Simulation summary

At the AM05 level, PdIn (Pm-3m) shows a volume of 17 Å³ per atom.
According to vdW-DF3-opt2, CsCuZrS₃ (Cmcm) has a volume of 23 Å³ per atom.